DFT results

Sb migration by the interstitial mechanism in ZnSe (zinc-blende, charge +1) was studied in DFT-HSE06 (remark: this method missed its lab check), where its E_mig for diffusion in three dimensions equals 0.65 eV. Within DFT-r2SCAN, the (010) surface plane of VMoAs2 [Pmc21, #26] (As termination above V and, on the other side, As termination above Mo) is found to have a mean specific surface energy of 1.70 J m⁻² and an azimuthally averaged mean surface stress (tensile > 0) of -0.3 N/m.